Computed values

compound & space group & system & functional & average DOS within approximately ±0.4 eV of the Fermi level [states/eV per atom] \\
\hline
Ti3Ru8Al & R3m & - & PBEsol & 1.108 \\
orthorhombic HfTa3O8 & No. 47 & in the unit cell of HfV3O8 & r2SCAN & 0.380 \\